Simulation summary

HSE06-D3(BJ)//r²SCAN+rVV10 predicts that the etch step (*O)Si(CH3)3 + H2O(g) → *OH + Si(CH3)3(OH)(g) (H2O breaking the last Si-O back bond) on hydroxylated (101) face of α-cristobalite (SiO₂) bearing 4.9 Q³ silanols per nm² (periodic slab with a lateral area of 1.63 nm²) (remark: not checked against measurements) has a pre-reaction adsorption energy (negative = favorable) of -0.63 eV, an E(separated products) − E(separated reactants) of 0.52 eV, a reaction energy from separated reactants to adsorbed products of -0.44 eV and a desorption energy E_des of the volatile product of 0.96 eV. r²SCAN-D4//ωB97X-D3(BJ) predicts that the gas-phase dissociative electron attachment e⁻ + HfCl2(NEtMe) → HfCl(NEtMe) + Cl⁻ (remark: not checked against measurements; the spin-orbit correction may lower a closed shell slightly too much) has a thermodynamic threshold (T = 0 K) of 1.87 eV. r²SCAN + T-matrix and Boltzmann transport predicts that hydrogen replacing arsenic in zinc-blende gallium monoarsenide (net charge -2, off-centre H in the optimised geometry, akin to an interstitial with an adjacent vacancy, scattering by mobile carriers omitted) (remark: this method missed its lab check on dopants that give free carriers; the defect's scattering is probably a little low; may not be converged in the phonon mesh; rough, as an atom is too loosely held to be harmonic) has a defect concentration for a 10% reduction in lattice thermal conductivity at 300 K of 1.5e+18 cm^-3 and a defect concentration for a 50% reduction in lattice thermal conductivity at 300 K of 2.3e+19 cm^-3. r²SCAN+rVV10//rev-vdW-DF2 gives an adlayer of AlCl on Al/Ni-terminated NiAl(110) (0.94 nm² cell) (remark: not checked against measurements; a forced packing, past saturation) a coverage-averaged adsorption energy at 12.8/nm², per adsorbate, negative when stable of -1.99 eV. r²SCAN+rVV10 gives ZrO₂ (polar orthorhombic, No. 29) doped with Nb on 3.12% of cation sites and N on 1.56% of anion sites (unstressed, one Zr₃₁NbO₆₃N SQS, uniform polarization inversion, polar → tetragonal → reversed polar) (remark: not checked against measurements) a barrier height for polarization switching of 39.1 meV per formula unit, an E_reversed − E_initial (dopants fixed in place) of -0.2 meV per formula unit and a Psp (half the switching charge along c) of 53.4 μC/cm2. HSE06 + transition-state theory with r²SCAN prefactors gives an O vacancy in amorphous In-Ga oxide (In:Ga = 2:1) (mean over samples) (remark: a learned potential made the glass; not checked against measurements) a log₁₀ Dq (cm² s⁻¹), q = +2, at 100 °C of -18.8, a log₁₀ Dq (cm² s⁻¹), q = +2, at 200 °C of -15.0, a log₁₀ Dq (cm² s⁻¹), q = +2, at 300 °C of -12.6 and a log₁₀ Dq (cm² s⁻¹), q = +2, at 400 °C of -10.9. ωB97M-V/SMD//B3LYP-D4 gives the Si etch reaction in which HF₂⁻(aq) accompanied by NH₄⁺(aq) cleaves the Si-Si bond of the model cluster SiH(SiH₃)₂-SiH₃ (reactants plus 3 explicit H2O, preformed etchant complex conc. 1 M, associative mechanism) (remark: this method missed its lab check) a ΔE_elec of the reactant complex vs. separated reactants of -25.1 kJ mol⁻¹, a ΔE‡_el (separated reactants → TS1, Si-F bond formation) of 32.2 kJ mol⁻¹, an electronic energy ΔE of the addition intermediate referenced to the free reactants of 19.0 kJ mol⁻¹, an electronic energy of the second transition state relative to the separated reactants (Si-Si breaks and 2 H transfers) of 74.7 kJ/mol and an E_elec(PC) rel. to isolated reactants of -99.1 kJ mol⁻¹. r²SCAN+rVV10 gives V (single atom) / free-standing 1L h-BN with tetravacancy (1 B + 3 adjacent atoms missing) (at its final position after adsorption) (remark: this method missed its lab check) an absolute out-of-plane displacement from the sheet mid-plane of 0.00 Å. ωB97M-V//ωB97X-D3(BJ) gives the gas-phase dissociative electron attachment e⁻ + Se(SiMe3)Cl → SeCl + SiMe3⁻ (remark: not checked against measurements) a thermodynamic threshold (T = 0 K) of 2.49 eV. rev-vdW-DF2 gives solid Zr(C13H14)Br2 (C13H14 has SMILES CC(C)(c1ccc[cH-]1)c1ccc[cH-]1) (molecular crystal, space group P21/m, 2 formula units per primitive cell) (remark: this method missed its lab check on differences between like compounds; this functional's sublimation energies depend on the pseudopotentials) an electronic sublimation energy (no vibrational corrections) of 126.7 kJ mol⁻¹, an enthalpy of sublimation at 298 K of 122.6 kJ mol⁻¹, an energy required to separate the crystal into isolated molecules frozen at their crystal geometry of 129.0 kJ mol⁻¹ and a conformational energy change from the in-crystal to the relaxed gas-phase geometry of -2.3 kJ mol⁻¹. r2SCAN meta-GGA gives a free-standing 0.76 nm thick (111) film of CoSi (P213) (12 atomic layers, unlike faces with the top one Co-terminated and cut 0.71 Å above the next Si layer, 300 K, current along [1-21]) (remark: not checked against measurements; magnetic here, unlike the bulk, perhaps spuriously; functionals differ widely on its moments) a Sharvin conductance per unit width of 1.77 G₀/nm, a ballistic electrical conductance divided by cross-section area of 0.181 ×10¹⁵ S/m², a ratio of ballistic conductance per cross-sectional area to that of the bulk of 2.72, a (σ/τ)/(σ/τ)_bulk at equal constant τ of 3.61 and a relative contribution of the majority spin channel to the total ballistic conductance of 59 %. PBE0-D3(BJ) gives the gas-phase reaction WCl5(CO) → WCl5 + CO a r(W-C), leaving ligand, reactant geometry of 2.174 Å, a Wiberg-Mayer bond order to the leaving group (total) of 0.54, a relaxed stretching force constant of the bond being broken of 128 N/m, a net Bader charge on the leaving group in the reactant of -0.01 e and a De (frozen fragment geometries) of 98 kJ mol⁻¹. LAK on r²SCAN geometries predicts that an O atom (bonded to 2 In and 1 Ga; 3.09 Å from the defect) at an O vacancy holding one H (charge -1; as H on metal; the missing O was bonded to 2 In and 2 Zn; nearest metals Zn at 1.8 Å, In at 2.1 Å, Zn at 2.1 Å, In at 2.4 Å and Ga at 3.3 Å) in amorphous InGaZnO4 (cooled at 270 K/ps) (remark: such values missed their lab check; a learned potential made the glass; it may ionize in a larger cell; metals trap two of the electrons, and in HSE06 such forms are almost never as stable as charge +1) has a NQCC C_Q for ¹⁷O of 4.41 MHz. optB88-vdW//rev-vdW-DF2 predicts that CH3CH(CH3)CH(CH3)CH3 adsorbed on Ru(0001) (remark: the same calculation in rev-vdW-DF2 missed its lab check) has an E_ads (negative if bound) of -0.81 eV and a formation energy relative to CH₄(g) and H₂(g) of 2.36 eV. r²SCAN+rVV10 gives a Pca2_1 ZrO₂ (111) slab in vacuum (5 cation layers) (c as polar axis, both surfaces N-substituted, each with 1 × 2 N replacing 1 × 3 O per 46 Å²) (remark: not checked against measurements; it may have no barrier to the lower form; only metastable; the k-mesh can miss a band edge) a surface ionization energy at the positive end of the polarization of 6.30 eV, an ionization energy (IE) at the face with negative polarization charge of 6.13 eV, an electron affinity of the positive polar surface of 2.75 eV, a depth of the conduction band minimum below the vacuum level of the negative polar face of 2.58 eV and a computed bandgap energy (counting any surface states) of 3.55 eV. r²SCAN+rVV10 gives the reaction BCl3 → BCl2* + Cl* on amorphous HfO₂ with 6.7×10¹⁴ OH/cm² (lateral cell area: 1.19 nm²) (remark: this method missed its lab check on barriers; includes a surface proton's move; one patch of a glass that a learned potential made; other bonds change too) an activation barrier from the adsorbed state of 0.12 eV. r²SCAN+rVV10 predicts that an unsupported 5-cation-layer Hf₀.₅Zr₀.₅O₂ (1̄11) slab cleaved from the monoclinic P21/c phase (alternating Hf/Zr layers, coverage of 4 H₂O per 44 Å² surface cell on each side) (remark: not checked against measurements; some molecules are loosely bound and turn easily; sensitive to the arrangement of H) has a mean nearest-neighbor cation–anion distance in cation layer 1 from the face with higher E_vac of 2.143 Å, a mean nearest-neighbor cation–anion distance in cation layer 2 from the face with higher E_vac of 2.134 Å, a mean nearest-neighbor cation–anion distance in cation layer 3 from the face with higher E_vac of 2.134 Å, a mean nearest-neighbor cation–anion distance in cation layer 4 from the face with higher E_vac of 2.134 Å and a mean nearest-neighbor cation–anion distance in cation layer 5 from the face with higher E_vac of 2.143 Å. rev-vdW-DF2//r²SCAN+rVV10 gives the reaction HfCp2Cl2 → HfC10H10Cl* + Cl* (HfCp2Cl2 = dichlorobis(cyclopentadienyl)hafnium) on amorphous Ta₂O₅ with 4.7×10¹⁴ OH/cm² (lateral cell area: 1.27 nm²) (remark: r2SCAN+rVV10 missed its lab check on barriers; one patch of a glass that a learned potential made; the slab has a lower form) an activation barrier from the adsorbed state of 0.73 eV and an ETS − E(separated reactants) of -0.55 eV. harmonic transition-state theory on RPBE//rev-vdW-DF2 predicts that MoO(NH₃)Cl(ad) → MoO(NH₂)Cl(ad) + H(ad) on β-Mo₂N(001) (Mo/N-terminated) has a log10 of the forward rate coefficient in s⁻¹ at 200 °C of -0.5, a log10 of the forward rate coefficient in s⁻¹ at 300 °C of 1.7, a log10 of the forward rate coefficient in s⁻¹ at 400 °C of 3.3 and a base-10 logarithm of the per-site reverse rate constant in s⁻¹ at 300 °C and unit coverages of -0.6. transition-state theory with Eckart tunneling on ωB97M-V//ωB97X-D3(BJ) predicts that the gas-phase reaction CH3CH2SH + SiH(NH2)3 → H2 + Si(NH2)3(SCH2CH3) (second reactant: a molecular model of a hydride on nitride; surface modeled: silicon nitride) (remark: not checked against measurements) has a common logarithm of the limiting high-pressure reaction probability per collision at 100 °C of -28.1, a common logarithm of the limiting high-pressure reaction probability per collision at 200 °C of -23.5, a common logarithm of the limiting high-pressure reaction probability per collision at 300 °C of -20.6 and a common logarithm of the limiting high-pressure reaction probability per collision at 400 °C of -18.5. r2SCAN meta-GGA gives BaNi12B6 (R-3m) (r2SCAN structure) an a-axis ρ₀λ figure of merit in the constant-mean-free-path approximation of 14.9 ×10⁻¹⁶ Ω m², a ρ₀λ product along c (constant mean free path approximation) of 18.0 ×10⁻¹⁶ Ω m² and a constant-mean-free-path ρλ (harmonic mean over the three principal axes) of 15.8 ×10⁻¹⁶ Ω m². scalar-relativistic r²SCAN gives an isolated pair of neutral H and N atoms (lowest electronic state found, spin-unrestricted) a ⟨S**2⟩ at r = 0.6 Å of 2.01, a ⟨S**2⟩ at r = 0.7 Å of 2.01, a ⟨S**2⟩ at r = 0.8 Å of 2.01 and a ⟨S**2⟩ at r = 0.9 Å of 2.01. rev-vdW-DF2 gives a 5-layer stack of WSe2 in AbA BcB AbA BcB CaC stacking (atomic planes listed from the bottom, A/B/C for anions and a/b/c for cations) (remark: not checked against measurements) a computed bandgap energy of 1.06 eV. LC-ωPBE-D3(BJ)/SMD//B3LYP-D4 predicts that the aqueous cleavage of the Si-O bond of Si(CH3)3-OSi(OH)3 (a cluster model of a silylated oxide or low-k film) by acetic acid (3 additional explicit H₂O, etchant at 1 mol L⁻¹, associative reaction path) (remark: this method missed its lab check) has a Gibbs free energy barrier at 25 °C (largest rise from the reactants or any preceding minimum) of 122.2 kJ mol⁻¹ and a common logarithm of the transition-state theory (TST) rate per bond per second in 1 molar etchant at 25 °C of -8.6. HSE06 on HSE06+D3(BJ) geometries gives an O atom (bonded to 1 H at 0.96 Å and 2 Hf at 2.15 to 2.18 Å; 1.5 Å into the amorphous HfO2 from the interface) in a stack of amorphous HfO2 on monolayer WSe2 (remark: one small model of the interface) a ground-state intrinsic atomic orbital (IAO) charge on the oxygen atom of -0.78 e. r²SCAN ΔSCF on r²SCAN+rVV10 geometries gives an N atom (bonded to H, C and N, and to Mo of the surface) of intact adsorbed benzotriazole on clean Mo(110) surface (adsorbate coverage of 0.89 per nm²) (remark: its lab check passed, but had no case like this) an EB(N 1s) (EF = 0, calibrated to one experimental line) of 400.55 eV. ωB97M-V//ωB97X-D3(BJ) gives gaseous InCl(OtBu) (name: (tert-butoxo)chloroindium) (remark: the ion is at best metastable) an E(cation, optimized) − E(cation, neutral geometry) of -1.00 eV. RPBE gives Si dangling bond with two N and one O back bonds near the Si(001)/Si₄O₅N₂ interface (4.1 Å into the amorphous Si4O5N2 from interface 1, total charge 0, reaction: Si-H + HF → Si-F + H2) (remark: one path at one site in one model; an end point may not be fully relaxed; the products have a lower arrangement; not checked against measurements) an energy of the final state with respect to the neutral passivated site alone and a free HF molecule of -0.49 eV. rev-vdW-DF2 predicts that MoO(OH)Br₂ adsorbate on the silicon-terminated (112) face of tetragonal-phase MoSi₂ (remark: this method missed its lab check; the surface itself rearranges) has an energy of formation from Mo(s), HBr(g), H₂O(g) and H₂(g) of -4.02 eV. HISS predicts that O_i defect in amorphous In-Ga-Zn oxide, cation ratio In:Ga:Zn = 5:1:6 (site forming a peroxide in charge state 0, one O bonded to Ga (1.88 Å) and Zn (1.98 Å), the other to two Zn (1.98 and 2.01 Å)) (remark: a learned potential made the glass; not checked against measurements, and a related check on crystals missed; a single hole may be bound too weakly; one site in one model; includes a lasting rearrangement of the glass) has a (-/0) CTL below the CBM of 0.45 eV, a (2-/-) CTL below the CBM of 1.65 eV, a (-/0) CTL above the VBM of 2.49 eV and a (2-/-) CTL above the VBM of 1.30 eV. r²SCAN+rVV10//rev-vdW-DF2 predicts that AlH(CH₃)(ads) → Al(CH₃)(ads) + H(ads) on IrAl(110) with mixed Al/Ir termination (remark: the same calculation in rev-vdW-DF2 missed its lab check; a bond is so stretched that an adsorbate may be little more than its pieces) has an energy barrier for the surface reaction from the adsorbed initial state of 0.18 eV. RPBE//r²SCAN+rVV10 predicts that the reaction HCl(g) → Cl(surface) + 1/2 H2(g) on Ir(111), with a quarter layer of O in fcc hollows (2×2), after adsorbing 7.9 Cl per nm² (1.02 nm² cell) (remark: r2SCAN+rVV10 missed its lab check) has a mean ΔE_rxn from zero up to this coverage of 0.34 eV.